[r²SCAN+rVV10] SrAg in #194: theoretical density = 4.53 g/cm³, energy relative to the most stable decomposition products = 82 meV atom⁻¹, cohesive energy (E_coh) = 2.74 eV per atom, density of states at the Fermi energy = 0.55 per eV per atom; vs lab value: SrAg (orthorhombic, Pnma): density = 5.13 g/cm³ (X-ray diffraction)
[DFT (r2SCAN)] Ti4SiN2 in #194: theoretical density = 4.75 g/cm³, energy relative to the most stable decomposition products = 153 meV atom⁻¹, cohesive energy (E_coh) = 6.04 eV per atom, density of states at the Fermi energy = 0.49 per eV per atom
[DFT (r2SCAN)] Ba3OsN3 in P63/m: theoretical density = 6.58 g/cm³, energy relative to the most stable decomposition products = -104 meV atom⁻¹, cohesive energy (E_coh) = 4.79 eV per atom
[hybrid DFT (HSE06)] NdZnSbO in #129: theoretical density = 6.91 g/cm³, energy relative to the most stable decomposition products = -54 meV atom⁻¹